Calculated properties

BeCu2S3SeSi (No. 8) was studied in r2SCAN+SOC, where its directionally averaged hole effective mass (harmonic mean) equals 0.595 m_0.
HfZn3 (No. 123) was studied in DFT (LDA), where its lowest ω_opt(Γ) (< 0 if imaginary) equals 121.2 1/cm.
RbNaIn2Br4 (P2/m) was studied in EV93, where its one-third of the trace of the high-frequency dielectric tensor equals 3.506 and its isotropically averaged refractive index n(λ → ∞) equals 1.872.
SeSn3SrTe3 (No. 38) was studied in DFT-PBEsol, where its formation energy equals -0.67 eV per atom.
Within r2SCAN+rVV10, magnesium metasilicate (MgSiO3) (No. 51) is found to have a directionally averaged hole effective mass (harmonic mean) of 1.969 m_0.
Within r2SCANh, AlCuHg2Se4 (No. 121) is found to have a volume per atom of 25.2 Å^3/atom.
Sn2SrTe3 (No. 164) was studied in MACE-MPA-0 (machine-learned potential), where its volume per atom equals 34.9 Å^3/atom.
Hg2O3Zn (No. 9) was studied in PBEsol+D3(BJ) (remark: doubtful: it includes the strain energy of another functional's geometry), where its formation energy equals -0.64 eV per atom.
Within rSCAN, Ag2CdGeSeTe3 (Cm) (remark: doubtful: it includes the strain energy of another functional's geometry) is found to have a formation energy of -0.24 eV per atom.
TiPt2In (Fm-3m) was studied in DFT-PBEsol, where its lowest ω_opt(Γ) (< 0 if imaginary) equals 31.03 1/cm.
Within r2SCAN+rVV10, Hf2PdIr (Fm-3m) is found to have a N(E) within ~0.2 eV of EF of 0.739 states/eV per atom.
Within SCAN, Sc2HfPt2 (P-3m1) is found to have a formation energy of -1.23 eV per atom.
AgAu2In (No. 119) was studied in LDA (VWN), where its N(E) within ~0.2 eV of EF equals 0.293 states/eV per atom and its ⟨vF⟩ equals 10.73 10⁵ m/s.
MgInGa4S8 (F-43m) (-1% uniaxial strain along [111]) was studied in MVS, where its N(E) within ~0.4 eV of EF equals 0.174 states/eV per atom.
NbNi2Si2 (I4/mmm) was studied in DFT-r2SCAN, where its crystallographic density Dx equals 6.934 g/cm^3, its mean nearest-neighbour (NN) spacing equals 2.342 Å, its unit-cell parameter a equals 3.587 Å, its cell length c equals 9.917 Å and its ⟨d⟩ from the Nb site to its 16 NNs equals 2.923 Å.
GeIn2Ni3 (No. 191) (-2.4% equibiaxial strain in (11-20)) was studied in DFT-r2SCAN, where its volume per atom equals 15.7 Å^3/atom.
Within GAM, Cr2Ga (I4/mmm) is found to have a formation energy of -0.06 eV per atom.
AlGa3TiO8 (Cm) was studied in DFT-r2SCAN, where its low-frequency dielectric constant equals 27.4.
In5GaS8 (I-4) (+2% uniaxial strain along [110]) was studied in DFT-r2SCAN, where its calculated energy band gap equals 0.00 eV.
Within PET-MAD-S 1.6 (machine-learned potential), SnSi4Ge2C (Pm) is found to have a transverse wave speed cT in a polycrystalline solid of 3.539 km s⁻¹ and a Debye temperature from elastic constants of 434.1 K.
Ag4Sc3Y (No. 123) was studied in AM05, where its N(E) within ~0.2 eV of EF equals 0.794 states/eV per atom.
Within DFT-PBEsol, Be2SSe (No. 115) is found to have a calculated energy band gap of 2.30 eV.
Within DFT-PBEsol, CsI2RbS6 (No. 6) is found to have a Debye temperature from elastic constants of 166.2 K.
CaSe4Sn3 (No. 221) was studied in DFT-PBEsol, where its formation energy equals -0.83 eV per atom.